Simulation summary

Mn substituting for Al at the coincidence θ-CuAl$_2$–TaN interface (Al-terminated CuAl$_2$(001), Ta-terminated WC-type TaN(0001)) (most stable solute position, Γ = 1/1.08 atoms/nm², 3:15 interface supercell, twisted by 15°, TaN lattice strained 0.1% and -3.7%) was studied in DFT-r2SCAN (remark: an idealized interface, with no sites tried inside the TaN), where its shortest Mn-Al distance from the solute equals 2.73 angstrom, its shortest Mn-Cu distance from the solute equals 2.89 angstrom, its shortest Mn-Ta distance from the solute equals 2.93 angstrom, its Hirshfeld magnetic moment on the Mn solute atom equals 3.57 μB and its atomic volume of the Mn solute (Voronoi) equals 16.7 Å^3.